First-principles data

| Compound | Symmetry | Theory | Magnetization M [μB per atom] |
|---|---|---|---|
| Ag2CdSiTe3Se | P1 | r²SCAN+rVV10 | 0.00 |
| NiTa3S6 | P6322 | r2SCAN | 0.00 |